DFT results

compound & space group & system & functional & E$_{f}$ [eV per atom] & experimental value \\
\hline
HfN & P63/mmc & no spin & r2SCAN & -1.92 & HfN (B1, Fm-3m): formation enthalpy -88.2 kcal/mol (298 K) \\